Computed values

According to PBEsol, Ag4Bi3Sb (P-6m2) has a density of states within about 0.2 eV of the Fermi level of 0.442 states/eV per atom. According to r2SCAN, WMo (Cmmm) has a density of states within about 0.2 eV of the Fermi level of 0.477 states/eV per atom and a mean Fermi velocity of 8.069 10⁵ m/s. At the MS2 level, CsCl-type CoSi (in the unit cell of CoAl) shows a density of states within about 0.2 eV of the Fermi level of 0.150 states/eV per atom, a mean Fermi velocity of 8.728 10⁵ m/s, a spin polarisation near the Fermi level of 43.61 % and a largest spin moment on one atom of 0.941 μB. At the PBEsol level, orthorhombic Cu2GeSe3 ((001) in-plane biaxial strain of +1%) shows a density of states within about 0.2 eV of the Fermi level of 0.162 states/eV per atom and an energy relative to the unstrained cell of 0.754 meV/atom. According to PBEsol, PtSi2C2Sn (Imm2) (remark: doubtful) has a density of states within about 0.2 eV of the Fermi level of 0.191 states/eV per atom. According to PBEsol, NaLiTe2 (P6_3/mmc) (remark: doubtful) has a density of states within about 0.2 eV of the Fermi level of 0.061 states/eV per atom. At the GFN1-xTB (tight binding) level, Si5C4Sn (R3m) shows a density of states within about 0.2 eV of the Fermi level of 0.140 states/eV per atom. According to PBEsol, CaZrPt2Pb (Cmmm) (P = 2 GPa) (remark: doubtful: the k-mesh, or the interpolation on it, may be too coarse) has a density of states within about 0.2 eV of the Fermi level of 0.495 states/eV per atom.